Simulation summary

DFT (PBEsol) run on α-Si3N4 (P31c), neutral silicon-site vacancy (VSi) (site 2 of 2), 28-atom supercell finished: avg. 1NN radial relaxation around the defect (+ outward, − inward) = 0.114 Å, largest displacement of a host atom = 0.280 Å
DFT (PBE) run on tetragonal SrTiO3 (I4/mcm), neutral strontium-site vacancy (VSr), 40-atom supercell finished: avg. 1NN radial relaxation around the defect (+ outward, − inward) = 0.073 Å, largest displacement of a host atom = 0.232 Å
r2SCAN+rVV10 run on 2H-WS2 (P63/mmc), neutral W vacancy, 24-atom cell finished: avg. 1NN radial relaxation around the defect (+ outward, − inward) = 0.017 Å, largest displacement of a host atom = 0.094 Å
DFT (PBE) run on In3Al3P2Sb4 (P3m1), neutral indium-site vacancy (VIn) (next to 4 Sb), 36-atom supercell finished: avg. 1NN radial relaxation around the defect (+ outward, − inward) = -0.503 Å, largest displacement of a host atom = 0.525 Å
rVV10 run on rhombohedral CrCl3 (R-3), neutral chlorine-site vacancy (VCl), 32-atom supercell finished: avg. 1NN radial relaxation around the defect (+ outward, − inward) = 0.177 Å, largest displacement of a host atom = 0.179 Å
DFT (PBE) run on GeSi2 (P-1), neutral silicon-site vacancy (VSi) (site 3 of 4), 24-atom supercell finished: avg. 1NN radial relaxation around the defect (+ outward, − inward) = -0.125 Å, largest displacement of a host atom = 0.488 Å
DFT (PBE) run on Ge3Si5 (P3m1), neutral germanium-site vacancy (VGe) (site 1 of 3), 32-atom supercell finished: avg. 1NN radial relaxation around the defect (+ outward, − inward) = -0.169 Å, largest displacement of a host atom = 0.196 Å
DFT (PBEsol) run on In2GaAlO6 (indium gallium aluminum oxide) (P-6m2), neutral antisite gallium on the indium sublattice (GaIn), 30-atom supercell finished: avg. 1NN radial relaxation around the defect (+ outward, − inward) = -0.127 Å, largest displacement of a host atom = 0.129 Å